First-principles data

Task: estimate the r2SCAN+U result for Cd1 F7 Mo1 Tl1 (space group Cmcm).
Answer: convex hull distance ΔE_hull 0.0 meV atom⁻¹, mass per unit volume 5.82 g/cc and E_form (SOC) -2.539 eV atom⁻¹

Q: What does DFT (r2SCAN) give for Rh3 Sc2 Sn2 (space group R3m) (remark: metallic, and in good metals electrons carry most of the heat)?
A: The B/G is 2.04, the longitudinal sound velocity is 5.34 km s⁻¹, the transverse elastic wave velocity v_t is 2.91 km s⁻¹, the Debye velocity is 3.24 km s⁻¹, the Debye temperature (Θ_D) is 367 K and the glass limit of κ_lat is 0.90 W/(m·K).

Task: estimate the DFT (r2SCAN) result for ZnF3 (space group Pm-3m).
Answer: ⟨ε_2^inter⟩ (800–2500 nm) 8.8

Task: estimate the DFT (r2SCAN) result for C1 Rh6 Zr2 (space group Fm-3m).
Answer: elastic stiffness C11 351 GPa, elastic stiffness C12 184 GPa and elastic stiffness C44 117 GPa